Simulation summary

| Crystal | Space group | Case | Method | Remark | Result |
|---|---|---|---|---|---|
| Ta2NbVN4 | P-6m2 | - | HSE06 | - | theoretical gap between filled and empty levels 0.000 eV |
| orthorhombic KNbO3 | - | Br-for-O substitution (Br_O) (6-fold site), substituted fraction x = 1/18 | HSE06 | - | theoretical widest gap near the Fermi level 2.882 eV; theoretical gap between filled and empty levels 0.000 eV |
| Cs2WClBr5 | I4mm | neutral W interstitial, 36-atom cell | r2SCAN | - | largest shift of a host atom 1.081 Å |
| ZrTiTe4 | P2/m | In-for-Ti substitution (In_Ti), substituted fraction x = 1/4 | r2SCAN+D3(BJ) | - | substitution energy 2.1 eV |
| Ga6Te4SeS | - | sheet | BEEF-vdW | doubtful | ionization energy 5.6 eV |
| orthorhombic WP2 | - | Au-for-W substitution (Au_W), Au doping level: 12.5% | TASK | doubtful: the average over energy may be far from the value at the Fermi level itself, and can even change the other way | density of states within about 0.4 eV of the Fermi level 0.223 states/eV per atom |
| Sr2HFCl2 | P-4m2 | Br-for-Cl substitution (Br_Cl), substituted fraction x = 1/16 | HSE06 | - | lattice constant a 4.138 Å; lattice constant c 7.001 Å; mean distance from the doped site to its 9 nearest neighbours 3.211 Å; change in volume per atom 0.702 % |
| KSrBr3 | Cmcm | (100) face, thickness t = 8.8 Å | HSE06 | - | electron affinity 2.3 eV |
| CoAl4 | I4/mmm | Si-for-Al substitution (Si_Al) (12-fold site), substituted fraction x = 1/36 | HISS | - | density of states within about 0.4 eV of the Fermi level 0.311 states/eV per atom |
| Cs2PtF6 | Fm-3m | (110) face, thickness t = 12.7 Å | PBE0@PBE | - | theoretical band gap 5.4 eV |
| HfAgZn | P-62m | - | r2SCAN | - | volume 17 Å³ per atom |
| Sc3Zr2Co2 | C2/m | (001) face, thickness t = 7.4 Å | PBEsol | - | work function 2.7 eV |
| Ti2Cr | I4/mmm | (101) face, thickness t = 8.7 Å | HSE06 | - | work function 3.5 eV |
| ScAg4 | I4/m | Pb substituting for Ag, 4.17% Pb | PBEsol | - | density of states within about 0.4 eV of the Fermi level 0.303 states/eV per atom |
| W2S3Te | - | vanadium-for-W substitution (next to 5 S and 1 Te) in a sheet, substituted fraction x = 1/12 | PBEsol | doubtful | electron affinity 5.7 eV |
| CaIrB | C2/m | - | LDA | doubtful: it includes the strain energy of another functional's geometry | formation energy -0.5 eV per atom |
| InAlS2Se | Cmc21 | sheet, 2 layers | rev-vdW-DF2 | - | cleavage energy 0.3 J/m² |
| Ba2SrMg2As4 | C2/m | - | PET-OMat-S (machine-learned potential) | - | formation energy -1.0 eV per atom |
| RuB2 | Pmmn | (100) face, thickness t = 18.5 Å | r2SCAN | - | density of states within about 0.2 eV of the Fermi level 0.226 states/eV per atom |
| Ti2AlO5 | Cmcm | (001) face, thickness t = 9.7 Å | HSE06 | doubtful | theoretical band gap 0.3 eV |
| Zn3Se2Te | Imm2 | I substituting for Se, 1 in 10 | r2SCAN | - | lattice constant a 4.194 Å; lattice constant b 12.43 Å; lattice constant c 5.869 Å; mean distance from the doped site to its 4 nearest neighbours 2.847 Å; change in volume per atom 3.719 % |
| Cu3AsSe4 | I-42m | Pd substituting for As, 1 in 4 | r2SCAN+rVV10 | doubtful: it includes the strain energy of another functional's geometry | substitution energy 0.1 eV |
| Hf6N5 | C2/m | - | r2SCAN+rVV10 | doubtful: it includes the strain energy of another functional's geometry | formation energy -1.8 eV per atom |
| Ta3CuPd | Fmm2 | - | PET-MAD-S 1.6 (machine-learned potential) | - | volume 16 Å³ per atom |